Q: What does GW (G0W0@r2SCAN) give for tetragonal AgAu2TlTiS4 in No. 111?
A: The computed band gap E_g is 1.75 eV.

Task: estimate the HSE03 result for rocksaline MgMoN2 (+2.4% biaxial strain parallel to (11-20)).
Answer: computed band gap E_g 1.18 eV

Q: What does r2SCAN+rVV10 give for omega-titanium?
A: The computed band gap E_g is 0.00 eV.
When Ti (P63/mmc) is measured, the band gap is 0 eV (a metal, no gap).

Task: estimate the DD-RSH-CAM result for AuAlSeS in P-1.
Answer: computed band gap E_g 1.77 eV

Q: What does evGW0@r2SCAN give for tetragonal AgCuGa2Se4 in No. 82 (at a pressure of 6 GPa)?
A: The computed band gap E_g is 1.48 eV.

Q: What does HSE06 give for tetragonal Hf2Nb2Ga in No. 139?
A: The computed band gap E_g is 0.00 eV.

Q: What does HSE12s give for tetragonal AuBiF4 in No. 141?
A: The computed band gap E_g is 3.91 eV.

Task: estimate the LDA result for tetragonal Ti2N2O in No. 139 (at the lattice parameters of Zr2N2O).
Answer: computed band gap E_g 0.69 eV

Q: What does rVV10 give for InGa3Te3Se in P3m1 (remark: doubtful: the gap is so narrow that the bands may be crossed or inverted)?
A: The computed band gap E_g is 0.07 eV.

Q: What does HSE06+D3 give for monoclinic W4S6TeSe in No. 8?
A: The computed band gap E_g is 1.58 eV.

Q: What does rev-vdW-DF2 give for rhombohedral Li2ZrCl6 (lithium zirconium chloride) in No. 148?
A: The computed band gap E_g is 3.43 eV.

Q: What does HSE06 give for Ga2Al3S8 in C2/m?
A: The computed band gap E_g is 0.00 eV.

Task: estimate the r2SCAN result for MoPt2 in Immm (+1.6% biaxial strain in the (100) plane).
Answer: computed band gap E_g 0.00 eV

Q: What does MS2 give for tetragonal Rh2PdAl in No. 123 (at the lattice parameters of Rh2CuAl)?
A: The computed band gap E_g is 0.00 eV.

Q: What does PBEsol give for rhombohedral CaMnSi2O6 in No. 148 (ε_[11-20] = -2%, uniaxial)?
A: The computed band gap E_g is 0.60 eV.

Q: What does DSH give for zinc blende gallium nitride in No. 216 (at a pressure of 6 GPa)?
A: The computed band gap E_g is 3.61 eV.
In the lab, GaN (β, F-43m) at ambient pressure shows a band gap of 3.23 eV (300 K, direct).

Q: What does PBEsol give for rhombohedral YLuPdZnO6 in No. 146?
A: The computed band gap E_g is 1.64 eV.

Q: What does HSE06 give for cubic MgHfIrRh in No. 216?
A: The computed band gap E_g is 0.00 eV.

Q: What does LDA give for orthorhombic Be4SO3 in No. 38 (-2% biaxial strain parallel to (001))?
A: The computed band gap E_g is 2.68 eV.

Task: estimate the HSE06 result for tetragonal CuInGeS4 in No. 82.
Answer: computed band gap E_g 2.45 eV

Task: estimate the SOGGA11 result for rhombohedral Nb3MoS8 in No. 160 (-1.5% biaxial strain parallel to (0001)).
Answer: computed band gap E_g 0.00 eV

Task: estimate the HSE06 result for tetragonal Pd2PtSn in No. 123 (-1.5% biaxial strain parallel to (001)).
Answer: computed band gap E_g 0.00 eV

Task: estimate the HSE06 result for tetragonal Li2UO4 (lithium uranate) in No. 139.
Answer: computed band gap E_g 4.17 eV

Q: What does GW (G0W0@r2SCAN) give for orthorhombic Ta2O5 (tantalum pentoxide) in No. 59 (ε_[010] = -1.5%, uniaxial)?
A: The computed band gap E_g is 3.96 eV.
Experiment gives unstrained Ta2O5 (phase not stated) a band gap of 3.9 eV.

Task: estimate the HISS result for trigonal RbLiHgF6 in No. 149 (remark: doubtful: a missing or small moment may come from starting with too little spin, or none).
Answer: computed band gap E_g 0.00 eV

Task: estimate the LC-ωPBE result for In4P3Sb in R3m.
Answer: computed band gap E_g 4.10 eV

Q: What does HSE06 give for In2ZrF6 in P-3m1?
A: The computed band gap E_g is 3.86 eV.

Q: What does DD-r2SCANH give for hexagonal TiSiC2 in No. 186 (-4.5% biaxial strain parallel to (10-10))?
A: The computed band gap E_g is 1.53 eV.

Task: estimate the HSE12s result for tetragonal Zr3GeO8 in No. 121 (+1% biaxial strain parallel to (110)).
Answer: computed band gap E_g 5.95 eV

Q: What does RS-DDH give for AlB7N8 in P3m1?
A: The computed band gap E_g is 4.97 eV.

Q: What does r2SCAN+rVV10 give for Co4Ni4AsP3 in I4mm?
A: The computed band gap E_g is 0.00 eV.

Task: estimate the vdW-DF-cx result for orthorhombic ZrNb2Pd3Zn6 in No. 44.
Answer: computed band gap E_g 0.00 eV